Calculated properties

Q: What does DFT-LDA give for a neutral Ga vacancy (site 5 of 5) in InGa5AlSb7 (space group Cm) (42-atom cell) (remark: doubtful: the moment doesn't fit the electron count, so bands are partly filled on this k-mesh)?
A: The net spin moment of the cell is 0.573 μB and the largest spin moment on one atom is 0.109 μB.

Task: estimate the HSE result for a (010)-oriented MgCd2S3 surface (space group Cmc21, No. 36) (thickness t = 3.5 Å).
Answer: electron affinity 3.05 eV

Q: What does r2SCAN+rVV10 give for a platinum atom occupying a hafnium lattice site in 1T-HfSe2 (space group P-3m1, No. 164) (1 out of 9)?
A: The lattice constant a is 3.729 Å, the lattice constant c is 6.231 Å, the mean distance from the doped site to its 6 nearest neighbours is 2.561 Å and the change in volume per atom is -0.883 %.

Q: What does AM05 give for a germanium atom occupying an aluminum lattice site in InGaAlSb3 (space group Amm2, No. 38) (1 out of 4)?
A: The density of states within about 0.4 eV of the Fermi level is 0.384 states/eV per atom.